First-principles data

According to rVV10, MoWSSe3 (#26) has a theoretical band gap Eg of 0.83 eV.

According to hybrid DFT (HSE06), Ga2Ni5Si(100) (#139) (5.4 Å film) has a theoretical band gap Eg of 0.00 eV.

According to DFT (PBEsol), GaZnMg (#187) has a theoretical band gap Eg of 0.00 eV.

According to PBEsol+DMFT, Pt7CoGe4 (#6) has a theoretical band gap Eg of 0.00 eV.

According to SOGGA, CaSnCd2O4 (Pmm2) (remark: doubtful: it relaxed to a cell whose proportions differ from the given one's by over 8%) has a theoretical band gap Eg of 1.00 eV.

At the hybrid DFT (HSE06) level, the (110) surface of MnSn4Te5 (I4) (6.9 Å film) (remark: not the ground state) shows a theoretical band gap Eg of 1.26 eV.

At the TM level, a sheet of Ta2Cr2O11 (R-3m) (1 layer) shows a theoretical band gap Eg of 2.01 eV.

According to evGW0@r2SCAN, Mg2SbAsTe4Br2 (#8) has a theoretical band gap Eg of 1.93 eV.